Simulation summary

When the gas-phase dissociative ionization e⁻ + MoCpBr → MoBr + Cp⁺ + 2 e⁻ is calculated with PBE0-D3(BJ)//ωB97X-D3(BJ) (remark: not checked against measurements), the thermochemical threshold at 0 K is 11.93 eV. When the gas-phase dissociative electron attachment e⁻ + GaBr3(OMe2) → GaBr3⁻ + Me2O is calculated with ωB97M-V//ωB97X-D3(BJ) (remark: not checked against measurements), the thermochemical threshold at 0 K is -1.05 eV. When the gas-phase ion-pair formation e⁻ + SbO2Br → SbO2⁺ + Br⁻ + e⁻ is calculated with ωB97M-V//ωB97X-D3(BJ) (remark: not checked against measurements; unsure, as CCSD(T) disagrees; a ground state's spin is unsure), the thermochemical threshold at 0 K is 8.64 eV. We ran CCSD(T)//ωB97X-D3(BJ) on the gas-phase dissociative electron attachment e⁻ + BH2(SiMe3) → BH(SiMe3) + H⁻ (remark: not checked against measurements) and found that its thermochemical threshold at 0 K is 3.54 eV. We ran B2GP-PLYP-D3(BJ)//ωB97X-D3(BJ) on the HCN⁺ + H + 2e⁻ channel in electron ionization of gaseous HCNH (parent molecule: iminomethyl radical) (remark: not checked against measurements) and found that its thermochemical threshold at 0 K is 14.23 eV. When the gas-phase ion-pair formation e⁻ + SnEtCl2 → SnEtCl⁺ + Cl⁻ + e⁻ is calculated with ωB97M-V//ωB97X-D3(BJ) (remark: not checked against measurements), the thermochemical threshold at 0 K is 7.16 eV. We ran B2GP-PLYP-D3(BJ)//ωB97X-D3(BJ) on the gas-phase dissociative electron attachment e⁻ + nBuOH → CH2CH2OH + C2H5⁻ (parent molecule: 1-butanol) (remark: not checked against measurements) and found that its thermochemical threshold at 0 K is 3.97 eV. We ran PBE0-D3(BJ)//ωB97X-D3(BJ) on the gas-phase dissociative electron attachment e⁻ + In(allyl)3 → In(allyl)2 + allyl⁻ (remark: not checked against measurements) and found that its thermochemical threshold at 0 K is 1.33 eV. When the gas-phase dissociative ionization e⁻ + GeCl2(NMe2)2 → GeCl(NMe2)2⁺ + Cl + 2 e⁻ is calculated with ωB97M-V//ωB97X-D3(BJ) (remark: not checked against measurements), the thermochemical threshold at 0 K is 10.52 eV. When the gas-phase dissociative electron attachment e⁻ + AsH2Me → AsHMe⁻ + H is calculated with ωB97M-V//ωB97X-D3(BJ) (remark: not checked against measurements), the thermochemical threshold at 0 K is 2.18 eV. When the gas-phase ion-pair formation e⁻ + Ru(allyl)Br(CO)2 → Ru(allyl)Br(CO)⁻ + CO⁺ + e⁻ is calculated with PBE0-D3(BJ)//ωB97X-D3(BJ) (remark: not checked against measurements), the thermochemical threshold at 0 K is 13.53 eV. We ran B2GP-PLYP-D3(BJ)//ωB97X-D3(BJ) on the gas-phase ion-pair formation e⁻ + PH2(OiPr) → PH2⁻ + OiPr⁺ (rearranged) + e⁻ (remark: not checked against measurements) and found that its thermochemical threshold at 0 K is 7.87 eV.